{"compound": "P2TeS8", "space_group": "C2/m", "method": "r2SCAN+rVV10", "calculated direct band gap with SOC [eV]": 0.99}